With r2SCAN+rVV10, we obtain for cubic Pt (111) grown on hexagonal MgB2 (0001) a shortest distance across of 2.49 Å. With r2SCAN+rVV10, we obtain for tetragonal MnIr (112) grown on orthorhombic BaCu2S2 (100) (remark: this method failed a lab check: work of separation) a work of separation of 2.69 J/m². Calculations on a film of TiN (001) on HfO2 (210) (polar orthorhombic hafnia type) with r2SCAN+rVV10 yield a spacing of 1.97 Å. With r2SCAN+rVV10, we obtain for orthorhombic BaCeO3 (010) grown on cubic SnTe (100) a work of separation of 0.795 J/m², a shortest distance across of 2.13 Å and an interface dipole of -1.99 eV. Calculations on cubic Ta (110)/rhombohedral Al2O3 (0001), lattice match 3 with r2SCAN+rVV10 with HSE06 band edges (remark: this method failed a lab check: a barrier's change between two metals on one substrate) yield an electron barrier of 3.95 eV and a hole barrier of 4.25 eV. Calculations on cubic TiTc (111) grown on orthorhombic Ag3PS4 (010) with r2SCAN+rVV10 (remark: this method failed a lab check: work of separation) yield a work of separation of 2.89 J/m². With r²SCAN, we obtain for the Pd2Si/CdS (000-1) interface an interface energy of 1.02 J/m². Calculations on tetragonal HfO2 (001) grown on orthorhombic Ba2ZnSb2 (010) with r2SCAN+rVV10 yield a work of separation of 0.879 J/m², a shortest distance across of 2.71 Å and an interface dipole of 1.53 eV. Calculations on an In2Se3-tet/PtTeSe heterobilayer with r2SCAN+rVV10 yield a binding energy of 13.8 meV/Å², a spacing of 3.38 Å and an interface dipole of -0.148 eV. Calculations on the CdTe0.25S0.75–Al0.5In0.5As heterointerface on a (110) InP substrate with HSE06+SOC yield a hole barrier from the first layer into the second of -0.439 eV, a computed first layer's gap of 1.38 eV and a computed second layer's gap of 1.42 eV. With r2SCAN+rVV10, we obtain for P21/m ZrSe3(001) on Fm-3m NaCl(100) a work of separation of 0.211 J/m², a shortest distance across of 3.61 Å and an interface dipole of -0.00453 eV. Calculations on the GaAs–Ga0.75In0.25P heterointerface on a (001) GaAs0.8P0.2 substrate with HSE06+SOC yield an electron barrier from the first layer into the second of 0.229 eV, a hole barrier from the first layer into the second of 0.454 eV, a computed first layer's gap of 1.35 eV and a computed second layer's gap of 2.03 eV. With r2SCAN+rVV10, we obtain for tetragonal AgAlS2 (101) grown on cubic PbSe (110) a work of separation of 0.775 J/m², a shortest distance across of 2.41 Å and an interface dipole of 1.41 eV. Calculations on a CaFI/SnSe2 heterobilayer with r2SCAN+rVV10 with HSE06 band edges yield an electron barrier from the lower sheet into the upper of 3.25 eV. With r2SCAN+rVV10, we obtain for cubic FeSi (110) grown on cubic BP (110) a work of separation of 3.04 J/m², a shortest distance across of 1.99 Å and an interface dipole of 0.0166 eV. With r²SCAN, we obtain for Sc6Se5Si in C2/m, #12 a volume of 21 Å³/atom. Calculations on tetragonal BaTiO3 (110) grown on rhombohedral B (11-20) with r2SCAN+rVV10 yield a work of separation of 1.87 J/m², a shortest distance across of 1.42 Å and an interface dipole of -1.06 eV. With r2SCAN+rVV10, we obtain for tetragonal In (001) grown on orthorhombic ScSi (111) a work of separation of 1.32 J/m², a shortest distance across of 2.69 Å and a contact potential of -0.119 eV. Calculations on cubic VRh3 (110)/monoclinic La2Si2O7 (011) with r2SCAN+rVV10 with HSE06 band edges (remark: this method failed a lab check: a barrier's change between two metals on one substrate) yield an electron barrier of 3.11 eV and a hole barrier of 3.83 eV. Calculations on Rh(001) on SrO(001) (rock salt structure) with r2SCAN+rVV10 yield a spacing of 2.40 Å. Calculations on tetragonal AlInAs2 (100) [zincblende (110)] grown on cubic GaAs (110) with r2SCAN+rVV10 yield a work of separation of 1.78 J/m², a shortest distance across of 2.43 Å and an interface dipole of 0.0137 eV. Calculations on BaZrO3/BaSnO3 on BaZr0.5Sn0.5O3(001) with a dielectric-dependent hybrid+SOC yield a hole barrier from the first layer into the second of 0.0733 eV, a computed first layer's gap of 5.24 eV and a computed second layer's gap of 2.84 eV. With r2SCAN+rVV10, we obtain for Fm-3m Ag(100) on Pnma TaVO5(100) a shortest distance across of 2.31 Å and an interface dipole of -1.66 eV. Calculations on the IrNi/a-ZrO2 interface with r²SCAN (remark: a learned potential made the glass; this method failed a lab check: effective work function on HfO₂) yield an effective work function of 4.65 eV.